First-principles data

According to DFT (PBE), GaAl3O6 (Cm) (-1% uniaxial strain along [100]) has a longest O–X distance (X = first-shell neighbor) of 2.090 Å and a mean ε_trans of 0.287 %. According to DFT (PBEsol), In2GeSiO7 (Cm) (+2% equibiaxial strain in (010)) has a longest O–X distance (X = first-shell neighbor) of 1.763 Å and a lattice strain perpendicular to the (010) planes of -2.301 %. At the DFT-LDA level, Ti2LaNaO6 (Pmm2) (external pressure of 2.5 GPa) shows a longest O–X distance (X = first-shell neighbor) of 1.999 Å and a relative volume change of -1.203 %. According to DFT (PBEsol), SrCaRu2O6 (Amm2) (+0.8% uniaxial strain along [001]) has a longest O–X distance (X = first-shell neighbor) of 2.030 Å and a mean ε_trans of -0.197 %. According to DFT (PBE), WO3 (Cmcm) (+1.6% equibiaxial strain in (010)) has a longest O–X distance (X = first-shell neighbor) of 1.934 Å and a lattice strain perpendicular to the (010) planes of -1.477 %. According to DFT (PBE), TiSi2O6 (C2) (-1% biaxial strain in the (001) plane) has a longest O–X distance (X = first-shell neighbor) of 1.813 Å and a lattice strain perpendicular to the (001) planes of 0.202 %. At the DFT (PBEsol) level, VOF (P21/c) (+1% [001] uniaxial strain) shows a longest O–X distance (X = first-shell neighbor) of 2.043 Å and a mean ε_trans of -0.323 %. According to DFT (PBE), Li2GeO3 (Cmc21) (+0.5% equibiaxial strain in (010)) has a longest O–X distance (X = first-shell neighbor) of 1.972 Å and a lattice strain perpendicular to the (010) planes of -0.347 %. At the DFT (PBEsol) level, ZrY2O5 (Pnma) (+1% [001] uniaxial strain) shows a longest O–X distance (X = first-shell neighbor) of 2.365 Å and a mean ε_trans of -0.264 %. At the DFT (PBEsol) level, SnSi3O8 (C2/m) (-2% equibiaxial strain in (010)) shows a longest O–X distance (X = first-shell neighbor) of 2.010 Å and a lattice strain perpendicular to the (010) planes of 1.254 %. According to DFT (PBEsol), sinoite (Si2N2O) (external pressure of 10 GPa) has a longest O–X distance (X = first-shell neighbor) of 1.625 Å and a relative volume change of -9.095 %. According to DFT (PBE), NbHf3O8 (Amm2) (+0.75% equibiaxial strain in (001)) has a longest O–X distance (X = first-shell neighbor) of 2.091 Å and a lattice strain perpendicular to the (001) planes of -0.356 %. According to DFT-LDA, Nb2HfPb3O9 (Cmmm) (-1% equibiaxial strain in (100)) has a longest O–X distance (X = first-shell neighbor) of 2.054 Å and a lattice strain perpendicular to the (100) planes of 1.247 %. According to DFT (r2SCAN), Si3GeO8 (Pmmm) (+0.5% uniaxial strain along [100]) has a longest O–X distance (X = first-shell neighbor) of 1.884 Å and a mean ε_trans of -0.149 %. According to DFT (r2SCAN), Ti2ZrBa3O9 (Pmm2) has a longest O–X distance (X = first-shell neighbor) of 2.139 Å. At the DFT (PBE) level, Zn3MgO4 (Pm) (external pressure of 8 GPa) shows a longest O–X distance (X = first-shell neighbor) of 1.984 Å and a relative volume change of -5.479 %. At the DFT (PBE) level, MoWCa2O8 (C2) (+0.5% equibiaxial strain in (010)) shows a longest O–X distance (X = first-shell neighbor) of 1.935 Å and a lattice strain perpendicular to the (010) planes of -0.718 %. At the PBE+D3(BJ) level, ZrHfSi2O8 (Amm2) (external pressure of 3 GPa) shows a longest O–X distance (X = first-shell neighbor) of 2.554 Å and a relative volume change of -5.402 %. At the DFT (r2SCAN) level, ZnGaAlO4 (Imma) (+1.5% biaxial strain in the (100) plane) shows a longest O–X distance (X = first-shell neighbor) of 2.017 Å and a lattice strain perpendicular to the (100) planes of -0.998 %. According to DFT (PBEsol), Pb2ZrTiO6 (Pmm2) (+1% biaxial strain in the (100) plane) has a longest O–X distance (X = first-shell neighbor) of 2.120 Å and a lattice strain perpendicular to the (100) planes of -0.761 %. According to DFT (PBEsol), ZrTiO4 (Pmn21) (-1% biaxial strain in the (001) plane) has a longest O–X distance (X = first-shell neighbor) of 2.128 Å and a lattice strain perpendicular to the (001) planes of 1.619 %. According to DFT (r2SCAN), NbTi3O8 (Pmm2) (+3% biaxial strain in the (100) plane) has a longest O–X distance (X = first-shell neighbor) of 2.105 Å and a lattice strain perpendicular to the (100) planes of -2.169 %. At the DFT (PBEsol) level, TiZrSrBaO6 (Pmm2) (-0.8% [001] uniaxial strain) shows a longest O–X distance (X = first-shell neighbor) of 2.085 Å and a mean ε_trans of 0.221 %. At the r²SCAN+D3(BJ) level, RuO4 (C2/c) (external pressure of 4 GPa) shows a longest O–X distance (X = first-shell neighbor) of 1.686 Å and a relative volume change of -13.47 %.